InGaSbAs (space group R3m), (11-20) surface, 6.6 Å film / PBE / avg. NN distance rNN 2.609 Å / vertical distance between the film's topmost and bottommost nuclei 5.241 Å / smallest interatomic separation 2.507 Å
yttrium lutetium scandium oxide (YLuSc2O6) (space group R3, No. 146) / SevenNet-0 (machine-learned potential) / θD from the mean sound velocity 486.7 K